Calculated properties

[PET-OMat-S (machine-learned potential)] LiNbO3-type zinc metastannate (No. 161), +3.6% uniaxial strain along [1-100], other dimensions held: energy difference ΔE with respect to the unstrained lattice = 12.68 meV per atom, σ (uniaxial, tension positive) = 9.257 GPa
[rev-vdW-DF2] AlAuSr₂ (No. 38): V/N = 30.9 Å³/atom
[SevenNet-0 (machine-learned potential)] AuBaO₂ (No. 65): formation energy = -1.43 eV/atom
[r²SCAN] Re₅WNb₂ (No. 44): V/N = 15.6 Å³/atom
[optB88-vdW] SnPdTi₆ (No. 147): average DOS within approximately ±0.4 eV of the Fermi level = 1.203 states/eV per atom
[SevenNet-l3i5 (machine-learned potential)] NiPtCoFe₃ (No. 99): V/N = 11.9 Å³/atom
[PBEsol+DMFT] cobalt(III) selenide (No. 11), +1% uniaxial strain along [001], other dimensions held: largest long-lived d-shell local moment in the paramagnetic state = 0.146 Bohr magnetons, instantaneous d-shell moment (maximum over sites) = 1.371 Bohr magnetons, quasiparticle mass renormalization = 1.277
[PBEsol+D3(BJ)] C₁₈H₂₄N₂O₄ (No. 2), at 1 GPa (remark: doubtful): direction-averaged hole mass m_h (harmonic mean) = 1.621 m0
[PET-MAD-S 1.6 (machine-learned potential)] Ga₂ZnS₂TeSe (No. 1): V/N = 24.2 Å³/atom
[r²SCAN] Sr3Tl (P4/mmm): V/N = 44.9 Å³/atom
[HSE] CrRu2MgZn (Pmmn): computed band gap = 0.00 eV
[HSE03] AlIn₅P₃Sb₃ (No. 38): average DOS within approximately ±0.4 eV of the Fermi level = 0.306 states/eV per atom
[r2SCAN+D3(BJ)] C₁₂H₁₂S₄ (No. 14) (remark: without LO-TO splitting): maximum zone-center phonon frequency (no LO-TO splitting) = 3116 cm-1
[PET-MAD-S 1.6 (machine-learned potential)] GaTi₂N (No. 194), -0.8% uniaxial strain along [1-100]: energy difference ΔE with respect to the unstrained lattice = 0.634 meV per atom, σ (uniaxial, tension positive) = -1.935 GPa
[PET-OMat-S (machine-learned potential)] RuCo2Ni2 (C2/m): G_VRH = 97.59 GPa, polycrystalline Young's modulus (Hill) = 245.7 GPa, Poisson's ratio (Voigt–Reuss–Hill average) = 0.259, polycrystalline P-wave velocity = 5.551 km/s, shear sound speed (polycrystalline) = 3.167 km/s, Debye temperature (elastic) = 464.5 K
[rev-vdW-DF2] MoV₂WSe₈ (No. 8), -2.4% biaxial strain in the (100) plane, other dimensions held: average DOS within approximately ±0.4 eV of the Fermi level = 0.468 states/eV per atom, energy difference ΔE with respect to the unstrained lattice = 16.05 meV per atom, average of the two in-plane principal stresses (tension taken as positive) = -5.645 GPa